formula & space group & functional & volume [Å³ per atom] \\
\hline
RbPtSn$_2$ & Cmcm, #63 & r²SCAN+rVV10 & 28.4 \\